*CH3C(O)CHC(CH2)O → *CH2C(O)CHC(CH2)O + *H over Ru(10-11) by harmonic transition-state theory on rev-vdW-DF2 (remark: this method missed its lab check on barriers) => log10 of the rate constant of the forward reaction in s⁻¹ at 200 °C 11.1, log10 of the rate constant of the forward reaction in s⁻¹ at 300 °C 11.4, log10 of the rate constant of the forward reaction in s⁻¹ at 400 °C 11.6, log10 of the reverse reaction rate per site in s⁻¹ at unit coverages and 300 °C 6.5
InGaZnO4 (IGZO) (space group P2/m, no. 10), F–N defect pair (F_O–N_O), Ga and Zn ordered in rows, charge +1, spin 1/2, on the O site with 2 Ga and 2 Zn at a mean 2.03 Å and the O site with 3 In and 1 Zn at a mean 2.12 Å, about Cs symmetry, nucleus: Zn with 3 O at 1.94 to 2.15 Å, 1 N at 1.95 Å and 1 F at 2.20 Å, 1.95 Å from the atom with the most spin by DD-PBE0 on HSE06 geometries => ⁶⁷Zn quadrupolar coupling constant C_Q 29.2 MHz, Voronoi atomic spin population ρ 0.005 electrons